First-principles data

Within r2SCAN meta-GGA, the (10-11) face of SmPtP (space group P-6m2) is found to have a surface energy of 1.17 J/m².